Within DFT-r2SCAN, neutral O<sub>i</sub> in orthorhombic La<sub>3</sub>YSb<sub>4</sub> (Cmmm) (32-atom host supercell) is found to have a maximum host-atom displacement Δr<sub>max</sub> of 0.459 Å.
Mo<sub>Ti</sub> in MoSi2-type Ti<sub>2</sub>Pd (1/18 substitution) was studied in DFT-PBEsol (remark: doubtful), where its substitution energy E<sub>sub</sub> equals 1.09 eV.
monoclinic ordered NbW<sub>2.5</sub>Mo<sub>2.5</sub> (C2/m) was studied in SevenNet-0 (machine-learned potential), where its ΔE<sub>f</sub> equals -0.13 eV atom⁻¹.
A (1 1 1) slab of cubic PdZn<sub>3</sub> (Pm-3m) (6.6 Å thick film) was studied in DFT-HSE06 (remark: doubtful), where its WF equals 4.64 eV.